Simulation summary

| Formula | System | Theory | Computed widest band gap in the vicinity of the Fermi level [eV] | Computed E_LUMO − E_HOMO [eV] |
|---|---|---|---|---|
| ordered PtS0.5Se1.5 | neutral platinum antisite on the selenium site (Pt_Se) (site 1 of 2) in a sheet, 24-atom cell | r2SCAN | 1.531 | 1.531 |